Calculated properties

According to PBE, Nb₂SSe in P6̄m2 has a density of states within about 0.2 eV of the Fermi level of 0.720 states/eV per atom and a mean Fermi velocity of 4.653 10⁵ m/s.
According to PBEsol, BiF₂N₂V in Cmmm (+6.75% [001]/[100] shear strain) has a density of states within about 0.2 eV of the Fermi level of 0.409 states/eV per atom, a spin polarisation near the Fermi level of 30.27 % and a largest spin moment on one atom of 0.962 μB.
At the vdW-DF-cx level, AlMnRuTa in F4̄3m (under biaxial strain of -1% in the (001) plane) shows a density of states within about 0.2 eV of the Fermi level of 0.850 states/eV per atom, a mean Fermi velocity of 2.282 10⁵ m/s, a spin polarisation near the Fermi level of -73.48 %, a largest spin moment on one atom of 0.856 μB, an energy relative to the unstrained cell of 3.292 meV/atom and a mean in-plane stress, positive in tension of -3.786 GPa.
At the SCAN level, NbSi₄Ti₃ in Pmmm shows a density of states within about 0.2 eV of the Fermi level of 0.544 states/eV per atom.
At the RPBE level, BaS₆SrV₂ in P6̄m2 shows a density of states within about 0.2 eV of the Fermi level of 0.669 states/eV per atom, a spin polarisation near the Fermi level of 79.24 % and a largest spin moment on one atom of 0.961 μB.
At the PBEsol level, LaOs₃Si₂ in P6/mmm (uniaxially strained by -1% along [112̄0]) (remark: doubtful) shows a density of states within about 0.2 eV of the Fermi level of 0.878 states/eV per atom and an energy relative to the unstrained cell of 0.612 meV/atom.
According to PBE+D3(BJ), Co2SSe in P4mm (on the lattice of Fe2SSe) has a density of states within about 0.2 eV of the Fermi level of 1.019 states/eV per atom, a mean Fermi velocity of 2.488 10⁵ m/s, a spin polarisation near the Fermi level of 33.96 % and a largest spin moment on one atom of 0.271 μB.
At the PBE level, a nanosheet of BiNiSbTe₄ (remark: doubtful) shows a density of states within about 0.2 eV of the Fermi level of 0.565 states/eV per atom and a spin polarisation near the Fermi level of -9.19 %.
At the PBE level, Ge3Sn in P63mc (remark: doubtful) shows a density of states within about 0.2 eV of the Fermi level of 0.051 states/eV per atom.
At the PBEsol level, eta2-AlCu (uniaxially strained by -0.8% along [100]) shows a density of states within about 0.2 eV of the Fermi level of 0.206 states/eV per atom, an energy relative to the unstrained cell of 0.535 meV/atom and a uniaxial stress, positive in tension of -1.514 GPa.
According to rSCAN, a nanosheet of MoReS₄ has a density of states within about 0.2 eV of the Fermi level of 0.560 states/eV per atom.
According to PBEsol+D3, Cu₃Ge in P6̄m2 has a density of states within about 0.2 eV of the Fermi level of 0.312 states/eV per atom.
According to PBE, HfSi₂Zr in P2₁/m (under biaxial strain of +1% in the (001) plane, other dimensions fixed) has a density of states within about 0.2 eV of the Fermi level of 0.245 states/eV per atom, an energy relative to the unstrained cell of 3.532 meV/atom and a mean in-plane stress, positive in tension of 3.355 GPa.
According to r2SCAN, MgPb in Pmma (under biaxial strain of +1.5% in the (001) plane) (remark: doubtful) has a density of states within about 0.2 eV of the Fermi level of 0.387 states/eV per atom and an energy relative to the unstrained cell of 3.017 meV/atom.
According to r2SCAN, VTa2NbC4 in Pmm2 (-0.75% uniaxial strain along [100]) (remark: doubtful: the average over energy may be far from the value at the Fermi level itself, and can even change the other way) has a density of states within about 0.2 eV of the Fermi level of 0.400 states/eV per atom.
According to PBE, BN₂Sb in R3m has a density of states within about 0.2 eV of the Fermi level of 0.241 states/eV per atom and a mean Fermi velocity of 4.783 10⁵ m/s.
At the PBEsol level, CuNi in Cmmm (remark: doubtful) shows a density of states within about 0.2 eV of the Fermi level of 0.870 states/eV per atom.
At the PBE level, AsCrLuS in P4/nmm shows a density of states within about 0.2 eV of the Fermi level of 0.263 states/eV per atom and a largest spin moment on one atom of 2.838 μB.
At the revPBE level, MnIn2TiO6 in P-6m2 (-1% uniaxial strain along [11-20]) (remark: doubtful: the average over energy may be far from the value at the Fermi level itself, and can even change the other way) shows a density of states within about 0.2 eV of the Fermi level of 0.346 states/eV per atom and a spin polarisation near the Fermi level of 29.58 %.
At the WC level, Li₂Te₂V in P4̄m2 shows a density of states within about 0.2 eV of the Fermi level of 0.518 states/eV per atom, a spin polarisation near the Fermi level of 99.98 % and a largest spin moment on one atom of 2.521 μB.
At the PBE level, SeTe₂Zn₃ in P3̄m1 shows a density of states within about 0.2 eV of the Fermi level of 0.393 states/eV per atom.
According to PBEsol, Co3Ag in Pmmm has a density of states within about 0.2 eV of the Fermi level of 1.120 states/eV per atom, a mean Fermi velocity of 2.695 10⁵ m/s, a spin polarisation near the Fermi level of -72.36 % and a largest spin moment on one atom of 1.680 μB.
According to PBEsol, AlAsGaN in P3m1 (uniaxially strained by +2.4% along [112̄0]) has a density of states within about 0.2 eV of the Fermi level of 0.092 states/eV per atom, an energy relative to the unstrained cell of 3.188 meV/atom and a uniaxial stress, positive in tension of 2.878 GPa.
According to SCAN, IrO₄Ti in I4̄m2 (uniaxial ε_[110] = +2%, ε⊥ = 0) has a density of states within about 0.2 eV of the Fermi level of 0.604 states/eV per atom.
At the PBEsol level, Si₂TiZr in Pmc2₁ (uniaxially strained by +2% along [001]) shows a density of states within about 0.2 eV of the Fermi level of 0.311 states/eV per atom, an energy relative to the unstrained cell of 3.344 meV/atom and a uniaxial stress, positive in tension of 3.314 GPa.
According to PBE, Ag₂Au₃ in P4/mmm has a density of states within about 0.2 eV of the Fermi level of 0.267 states/eV per atom.
At the PBEsol level, CuLi₂Sb in Fm3̄m shows a density of states within about 0.2 eV of the Fermi level of 0.322 states/eV per atom, a mean Fermi velocity of 6.535 10⁵ m/s, an elastic constant C11 of 37.81 GPa, an elastic constant C12 of 57.93 GPa and an elastic constant C44 of 55.53 GPa.
According to r2SCAN, B1 SY has a density of states within about 0.2 eV of the Fermi level of 0.426 states/eV per atom and a mean Fermi velocity of 9.265 10⁵ m/s.
According to PBEsol, AuNiPdSn in P3m1 (under biaxial strain of +1.2% in the (112̄0) plane) has a density of states within about 0.2 eV of the Fermi level of 0.505 states/eV per atom, a mean Fermi velocity of 4.759 10⁵ m/s, an energy relative to the unstrained cell of 1.083 meV/atom and a mean in-plane stress, positive in tension of 0.871 GPa.
At the PBEsol level, C₂NbTa in C2/m (uniaxially strained by +0.8% along [001]) shows a density of states within about 0.2 eV of the Fermi level of 0.347 states/eV per atom, an energy relative to the unstrained cell of 0.916 meV/atom and a uniaxial stress, positive in tension of 3.899 GPa.
According to vdW-DF-cx, infinite-layer CaCoO₂ in P4/mmm has a density of states within about 0.2 eV of the Fermi level of 0.774 states/eV per atom, a mean Fermi velocity of 2.727 10⁵ m/s, a spin polarisation near the Fermi level of -74.24 % and a largest spin moment on one atom of 1.599 μB.
According to TPSS, CoNiCuAl3 in P3m1 has a density of states within about 0.2 eV of the Fermi level of 0.402 states/eV per atom.